Computed values

r2SCAN predicts that KCuPu2S4 (Cmcm) has a mean atomic volume of 24.0 Å³/atom.
r2SCAN shifted to the HSE06 gap + spin-orbit coupling gives RbBiS₂ (R3m, No. 160) a zero-frequency electronic refractive index of 2.83, a high-frequency relative permittivity of 8.03, a refractive index at a wavelength of 589 nm of 3.52, an optical anisotropy Δn in the long-wavelength limit of 0.272, a double refraction for 589 nm light of 0.662 and a direct optical absorption onset E_onset at 1 μm⁻¹ of 1.93 eV.